{"formula": "Pd5B2/AlGaSb2(001)", "xc": "r2SCAN with HSE06 band edges", "remark": "this method failed its lab check", "n-SBH [eV]": 0.52, "p-SBH [eV]": 0.33}
{"formula": "Y on SiGe(110)", "xc": "r2SCAN with HSE06 band edges", "n-SBH [eV]": 0.51, "p-SBH [eV]": 0.53}
{"formula": "Fm-3m ZrN(100) on R-3m RbHoS2(10-11)", "xc": "r2SCAN+rVV10 with HSE06 band edges", "remark": "this method failed a lab check: a barrier's change between two metals on one substrate; 4f levels left out", "n-SBH [eV]": 0.13, "p-SBH [eV]": 3.02}
{"formula": "Hf2Si/Si(111), with Ir segregation", "xc": "r2SCAN with HSE06 band edges", "remark": "this method failed its lab check", "n-SBH [eV]": 0.66, "p-SBH [eV]": 0.45}
{"formula": "TaRu/Ga2AsSb(110)", "xc": "r2SCAN with HSE06 band edges", "remark": "this method failed its lab check", "n-SBH [eV]": 0.11, "p-SBH [eV]": 0.30}
{"formula": "YZn12 on AlP(001)", "xc": "r2SCAN with HSE06 band edges", "remark": "this method failed its lab check", "n-SBH [eV]": 0.56, "p-SBH [eV]": 1.69}
{"formula": "Ca/InP(001)", "xc": "r2SCAN with HSE06 band edges", "remark": "this method failed a lab check: a barrier's change between two contacts on one III–V crystal; this method failed a lab check: a barrier's change between two nitrides or other such compounds on Si or Ge", "n-SBH [eV]": -0.19, "p-SBH [eV]": 1.53}
{"formula": "tetragonal Gd2BiO2(103)/monoclinic CaGa4O7(100)", "xc": "r2SCAN+rVV10 with HSE06 band edges", "remark": "this method failed a lab check: a barrier's change between two metals on one substrate; 4f levels left out", "n-SBH [eV]": 1.15, "p-SBH [eV]": 3.34}
{"formula": "orthorhombic NiSi(001)/rhombohedral BaNiF6(11-20)", "xc": "r2SCAN+rVV10 with HSE06 band edges", "remark": "this method failed a lab check: a barrier's change between two metals on one substrate", "n-SBH [eV]": 0.51, "p-SBH [eV]": 3.47}
{"formula": "Pnma PtGe(011) on C2/c Nb2O5(100)", "xc": "r2SCAN+rVV10 with HSE06 band edges", "remark": "this method failed a lab check: a barrier's change between two metals on one substrate", "n-SBH [eV]": 0.26, "p-SBH [eV]": 3.85}
{"formula": "WN/c-BN(110)", "xc": "r2SCAN with HSE06 band edges", "remark": "this method failed its lab check", "n-SBH [eV]": 4.78, "p-SBH [eV]": 1.01}
{"formula": "ReO3 on 4H-SiC(0001)", "xc": "r2SCAN with HSE06 band edges", "remark": "this method failed its lab check", "n-SBH [eV]": 1.88, "p-SBH [eV]": 1.25}